Mo2S3Se, sheet; DFT-PBE; effective mass of electrons 0.49 mₑ